First-principles data

compound & system & functional & remark & A$_{iso}$(²⁹Si) [MHz] & anisotropic HF interaction constant b for ²⁹Si (defined by A∥ = a + 2b) [MHz] \\
\hline
c-silicon & $\mathrm{B_{Si}}$–$\mathrm{Pt_{Si}}$, charge 0, spin 1/2, about C3v symmetry, nucleus: Si with 4 Si at 2.35 to 2.37 Å, 6.14 Å from the atom with the most spin, mean of 3 alike & PBEsol on HSE06 geometries & the isotropic part lacks core polarization & -19.9 & -4.29 \\